Fe3Pd4Cu [P4/mmm] by r2SCAN -> net moment 1.38 μB per atom
MgSnN2 [I-42d] by r2SCAN -> net moment 0.00 μB per atom
LiNi3O4 [C2/m] by r2SCAN+U -> net moment 0.12 μB per atom
Pu3Co [Cmcm] by r2SCAN -> net moment 0.00 μB per atom
FePd10B3 [Fm-3m] by r2SCAN -> net moment 0.00 μB per atom
L10 PdZn [P4/mmm] by r2SCAN+rVV10 -> net moment 0.00 μB per atom
Sc4Fe3Ga16 [P4/mmm] by r2SCAN -> net moment 0.00 μB per atom
TaV5C3 [C2/m] by r2SCAN -> net moment 0.00 μB per atom
Ti3NiO [Cmcm] by PBEsol -> net moment 0.00 μB per atom
Ti2MoGe2 [P4/mbm] by r2SCAN -> net moment 0.00 μB per atom
ReN2 [P21/c] by r2SCAN -> net moment 0.00 μB per atom
BiScO3 [R3c] by HSE06 -> net moment 0.00 μB per atom